Simulation summary

PBEsol gives the (110) surface of Ta2MoCo intermetallic in Fm-3m, #225 (8.8 Å thick layer) a surface formation energy of 2.72 J/m².

LAK predicts that a Cr-on-W substitution in WMo2 intermetallic in P-3m1, #164 (16.7% Cr doping) has a density of states within about 0.4 eV of the Fermi energy of 0.507 states/eV per atom.